DFT results

1. barium lanthanum oxide Ba₃LaO₄ in C2/m, No. 12, (010) slab, slab thickness = 5.7 Å: BEEF-vdW electronic DOS in a window of about ±0.2 eV centered on the Fermi energy 0.326 states/eV per atom
2. Ti₂Br₄ICl in Pm, No. 6: LDA (remark: doubtful: it includes the strain energy of another functional's geometry) formation energy referenced to the Ama2 phases of TiBr₂I and TiBr₂Cl 3.857 meV per atom
3. Be-Nb compound Be₃Nb in R3̄m, No. 166, Nb-site W (W_{Nb}) (16-fold site), 1 of 12 replaced: AM05 (remark: doubtful: it includes the strain energy of another functional's geometry) substitutional energy -0.21 eV
4. MgScS2 in R-3m, (11-20) surface, 5.4 Å film: mBEEF electronic DOS in a window of about ±0.2 eV centered on the Fermi energy 0.603 states/eV per atom
5. Pb3CdSnTe5 in Cm, (010) surface, 6.7 Å film: r²SCAN surface energy per unit area 0.38 J/m2
6. WSi₂C₃ in Imm2, No. 44, (100) slab, slab thickness = 9.1 Å: optB88-vdW E_vac − EF 5.00 eV
7. Co-Au-Ag-Sn compound Co₂AuAgSn₄ in P2/m, No. 10, neutral Ag vacancy (V_{Ag}), cell size N_atoms = 32: PBEsol electronic DOS in a window of about ±0.4 eV centered on the Fermi energy 0.670 states/eV per atom
8. Fe-Co-Pt-Ni compound Fe₁₁Co₂Pt₂Ni in Pmm2, No. 25, Fe-site Ga (Ga_{Fe}) (site 5 of 7), 1 of 22 replaced: r²SCAN a-axis length 4.101 Å, b-axis lattice constant 5.823 Å, unit-cell edge length c 8.269 Å, ⟨d⟩ from the doped site to its 14 NNs 2.703 Å, relative variation of the volume per atom 0.281 %